DFT results

the first transition state in the aqueous oxidation of the Si-Si bond of Si(OH)F2-SiH3 (a cluster model of silicon) by peracetic acid (3 further explicit waters, etchant at 1 mol/L, multistep oxidation; at this point: Si-O forms and H transfer) was studied in B3LYP-D4/C-PCM, where its length of the Si–Si bond to the leaving group equals 2.338 Å, its unsigned wavenumber of the imaginary mode equals 145 cm^-1, its Si-O distance (forming bond) equals 2.323 Å and its angle between the forming bond and the leaving-group bond equals 75 °.